Computed values

Within r2SCAN, the (010) surface of Cd2ZnSeTe2 in Imm2 (8.8 Å film) is found to have a specific surface energy of 0.3 J m⁻².

A (100)-oriented surface of FeB-type TiSi (9.7 Å thick film) was studied in PBEsol, where its work function equals 3.0 eV.

Within PBEsol, substitutional germanium on the nitrogen site in a sheet of BN (1 in every 16 substituted) is found to have an electron affinity of 4.7 eV.

Within r2SCAN, the (010) surface of Ga3AlAs4 in Cm (9.9 Å film) (remark: doubtful: it includes the strain energy of another functional's geometry) is found to have a specific surface energy of 0.7 J m⁻².